DFT results

crystal & symmetry & system & theory & remark & result \\
\hline
Al-doped, O-deficient tetragonal ZrO$_{2}$ (P42/nmc) with Al on 6.25% of cation sites and compensating vacancies on 1.56% of O sites & - & epitaxial constraint: polar phase (001), biaxial strain -2%, orientation of lowest energy for this phase, 1 SQS, Zr$_{30}$Al$_{2}$O$_{63}$ & r²SCAN+rVV10 & - & mass density 6.062 g/cm^3; effective polar optical phonon frequency 256 cm-1 \\
(Sc, Ta) co-doped monoclinic ZrO$_{2}$ (P21/c) with 12.5% Sc and 12.5% Ta on the cation sites & - & stress-free, Zr$_{24}$Sc$_{4}$Ta$_{4}$O$_{64}$ SQS supercell, one configuration & r²SCAN+rVV10 & - & mass density 6.213 g/cm^3; effective polar optical phonon frequency 347 cm-1 \\
solid Ru(C14H20Si2) (C14H20Si2 has SMILES C[Si](C)(c1ccc[cH-]1)[Si](C)(C)[c-]1cccc1) & - & hypothetical molecular crystal isostructural with its osmium counterpart, space group P21/c, 4 formula units per primitive cell & rev-vdW-DF2 & - & ρ 1.608 g/cm^3; unique-axis cell parameter 8.371 Å \\
wurtzite GaN alloyed with Sc at 50% of the cation sites & - & (0001) film, -2% epitaxial strain, one Ga$_{24}$Sc$_{24}$N$_{48}$ SQS supercell & r²SCAN+rVV10 & - & mass density 4.734 g/cm^3; effective polar optical phonon frequency in the plane normal to c 550 cm-1; effective polar phonon frequency along the c axis 469 cm-1 \\
wurtzite AlN with Sc on 27.1% of the cation sites & - & (0001) film at -1% biaxial strain, one quasi-random Al35Sc13N48 cell & r²SCAN+rVV10 & - & mass density 3.402 g/cm^3; effective polar optical phonon frequency in the plane normal to c 634 cm-1; effective polar phonon frequency along the c axis 537 cm-1 \\
wurtzite AlN doped with In (8.33% of all cation sites), with the dopants restricted to alternating c-planes & - & fully relaxed Al$_{44}$In$_{4}$N$_{48}$ supercell & r²SCAN+rVV10 & - & mass density 3.734 g/cm^3; effective polar optical phonon frequency in the plane normal to c 654 cm-1; effective polar phonon frequency along the c axis 604 cm-1 \\
solid Al(PEt3)Cl3 & - & molecular crystal, space group P21/c, 4 formula units per primitive cell, hypothetical packing copied from the Ga analogue & rev-vdW-DF2 & - & ρ 1.361 g/cm^3; unique-axis cell parameter 12.757 Å \\
solid Ni(tmeda)(acac)2 & - & molecular crystal, space group Pc, 2 formula units per primitive cell & rev-vdW-DF2 & - & ρ 1.352 g/cm^3; unique-axis cell parameter 9.890 Å \\
Hf$_{0.25}$Zr$_{0.75}$O$_{2}$:Sr (3.12 cat%) in the monoclinic P21/c phase with compensating V_O on 1.56% of sites & - & stress-free, Zr$_{24}$Hf$_{7}$SrO$_{63}$ SQS supercell, one configuration & r²SCAN+rVV10 & - & mass density 6.705 g/cm^3; effective polar optical phonon frequency 342 cm-1 \\
HfO$_{2}$:Gd (Pca2₁, 6.25% cation-site substitution, 1.56% of O sites vacant for charge balance) & - & (001) film, -2% epitaxial strain, one Hf$_{30}$Gd$_{2}$O$_{63}$ SQS supercell & r²SCAN+rVV10 & - & mass density 10.605 g/cm^3; effective polar optical phonon frequency 320 cm-1 \\
ZrO$_{2}$:Y (Pca2₁, 6.25% cation-site substitution, 1.56% of O sites vacant for charge balance) & - & (001) film, +1% epitaxial strain, one Zr$_{30}$Y$_{2}$O$_{63}$ SQS supercell & r²SCAN+rVV10 & - & mass density 5.861 g/cm^3; effective polar optical phonon frequency 289 cm-1 \\
HfO$_{2}$:Er (6.25 cat%) in the monoclinic P21/c phase with compensating V_O on 1.56% of sites & - & epitaxial constraint: polar phase (001), biaxial strain +2%, orientation of lowest energy for this phase, 1 SQS, Hf$_{30}$Er$_{2}$O$_{63}$ & r²SCAN+rVV10 & - & mass density 9.985 g/cm^3; effective polar optical phonon frequency 342 cm-1 \\
iridium & Fm$\bar{3}$m & C atoms dispersed at random in the lattice interstices, concentration of 12.0 per 100 host sites & PBEsol & - & ρ 21.4 g/cm^3; volumetric strain with respect to the ideal crystal with an equal number of sites (error bar of at least 0.5 percentage points) 6.9 % \\
monoclinic (P21/c) ZrO2 with Ce on 12.5% of the cation sites, with the dopants filling adjacent cation planes in turn, normal to the polar phase's c axis & - & stress-free, Zr28Ce4O64 cell & r²SCAN+rVV10 & - & mass density 5.971 g/cm^3; effective polar optical phonon frequency 332 cm-1 \\
platinum silicide & Pnma & random distribution of silicon vacancies, 6.0 defects per 100 lattice sites, i.e. 12% of the Si sublattice & PBEsol & the perfect host distorts too; a cell changed shape, which a film might not allow & ρ 12.7 g/cm^3; volumetric strain with respect to the ideal crystal with an equal number of sites (error bar of at least 0.5 percentage points) -3.6 % \\
polar Pca2₁ HfO$_{2}$ with cation-site fractions of 12.5% La and 12.5% Ta & - & stress-free, Hf$_{24}$La$_{4}$Ta$_{4}$O$_{64}$ SQS supercell, one configuration & r²SCAN+rVV10 & the polar phase is strongly distorted & mass density 9.775 g/cm^3; effective polar optical phonon frequency 241 cm-1 \\
ZrO$_{2}$:Ta,N (P21/c monoclinic) with 6.25% cation-site Ta and 3.12% anion-site N & - & stress-free, Zr$_{30}$Ta$_{2}$O$_{62}$N$_{2}$ SQS supercell, one configuration & r²SCAN+rVV10 & - & mass density 6.121 g/cm^3; effective polar optical phonon frequency 350 cm-1 \\
monoclinic (P21/c) Hf0.5Zr0.5O2 with Ga on 6.25% of the cation sites, Sc on 6.25% of the cation sites and compensating vacancies on 3.12% of the O sites & - & stress-free, one quasi-random Hf14Zr14Ga2Sc2O62 cell & r²SCAN+rVV10 & - & mass density 7.563 g/cm^3; effective polar optical phonon frequency 344 cm-1 \\
solid Al2(C7H17N2O)2(Me)4 (C7H17N2O has SMILES CN(C)CC([O-])CN(C)C) & - & molecular crystal, space group P-1, 1 formula unit per primitive cell, hypothetical packing copied from the In analogue, an ordered model of a disordered crystal & rev-vdW-DF2 & - & ρ 1.130 g/cm^3 \\
monoclinic (P21/c) Hf0.5Zr0.5O2 with Ba on 3.12% of the cation sites and compensating vacancies on 1.56% of the O sites & - & clamped to the polar phase's (111) plane at -1% biaxial strain, in its own lowest orientation, one quasi-random Zr16Hf15BaO63 cell & r²SCAN+rVV10 & the monoclinic phase is strongly distorted & mass density 7.808 g/cm^3; effective polar optical phonon frequency 265 cm-1 \\
HfO$_{2}$:Y (6.25 cat%) in the monoclinic P21/c phase with compensating V_O on 1.56% of sites & - & epitaxial constraint: polar phase (111), biaxial strain +3%, orientation of lowest energy for this phase, 1 SQS, Hf$_{30}$Y$_{2}$O$_{63}$ & r²SCAN+rVV10 & - & mass density 9.990 g/cm^3; effective polar optical phonon frequency 330 cm-1 \\
amorphous Ru50Ti50 & - & without spin & PBEsol on rescaled r²SCAN cells & not checked against measurements; a learned potential made the glass & mass density 8.33 g/cm^3 \\
solid W(C4H6)3 (C4H6 has SMILES C=CC=C) & - & molecular crystal, P63/m, Z = 2 per primitive cell, hypothetical packing taken from the Mo analogue, ordered model of a disordered structure & rev-vdW-DF2 & - & ρ 2.224 g/cm^3; lattice constant a 7.256 Å; lattice constant c 11.337 Å; frequency of the lowest optical mode at the Γ point 34 cm-1 \\
tetragonal (P42/nmc) ZrO2 with Tb on 6.25% of the cation sites and compensating vacancies on 1.56% of the O sites & - & stress-free, one quasi-random Zr30Tb2O63 cell & r²SCAN+rVV10 & - & mass density 6.243 g/cm^3; effective polar optical phonon frequency 225 cm-1 \\